Q: What does HISS give for Y2Mn3RuSi4 (P-4m2)?
A: The density of states within about 0.2 eV of the Fermi level is 0.318 states/eV per atom, the spin polarisation near the Fermi level is -45.90 % and the largest spin moment on one atom is 4.232 μB.

Task: estimate the mBJ result for Lu2TiNbO7 (Cmcm).
Answer: largest spin moment on one atom 0.888 μB